DFT results

compound  space group  method  shear modulus G [GPa]  Young's modulus E [GPa]
Zr3Ge2C2  No. 166  GGA-PBEsol  83  210
Zr19TiSnSb12N3  No. 8  r²SCAN  52  135
LiAl6Sb6I  No. 31  r2SCAN+rVV10  23  59
Ca4Sn3Te7  No. 139  r2SCAN+rVV10  28  69